With HSE06 hybrid DFT, we obtain for a sheet of GeBiSbTe4 (+1.2% biaxial strain in its plane) a calculated band gap of 0.51 eV.
With HSE06 hybrid DFT, we obtain for In3PAsSb [P3m1] a calculated band gap of 0.00 eV.
Calculations on Ti2HfSr3O9 [P4/mmm, no. 123] (at 2.5 GPa) with DFT (PBEsol) yield a volume of 12.3 Å³/atom.
With rVV10, we obtain for HfS2 [I41/amd] (remark: doubtful: it includes the strain energy of another functional's geometry) an energy relative to the P42/nmc structure of -129.4 meV/atom.
With r2SCAN meta-GGA, we obtain for wurtzite ZnS [P63mc] (+1% biaxial strain in the (0001) plane) an energy relative to the unstrained cell of 1.678 meV/atom and a mean in-plane stress, positive in tension of 1.504 GPa.
Calculations on Bi2YGd [R-3m, no. 166] with PET-OMat-S (machine-learned potential) yield a formation energy of -0.89 eV/atom.
With DFT (PBE), we obtain for TiPbLiH6 [P4/nmm, no. 129] a density of 4.228 g/cm³, a mean distance to the nearest neighbour of 1.899 Å, a lattice constant a of 5.253 Å and a lattice constant c of 7.629 Å.
With EAM (force field), we obtain for WNi2Cu [Fm-3m] a volume of 12.7 Å³/atom.